DFT results

[r2SCAN+rVV10] Co(0001) with 1.2 Cl per nm² on its terrace, etch step *CoCl + *Cl → CoCl2(g) (the Co is an adatom, and takes Cl from the terrace), 0.84 nm² cell: cobalt-chlorine distance in the transition-state geometry, for the bond that forms = 2.76 Å, r‡(Co-Cl), shorter of two cleaved bonds = 2.47 Å, Co-Cl distance at the transition state, a bond that the reaction breaks, longer of two = 2.47 Å, minimum possible magnitude of the TS imaginary frequency = 58 cm⁻¹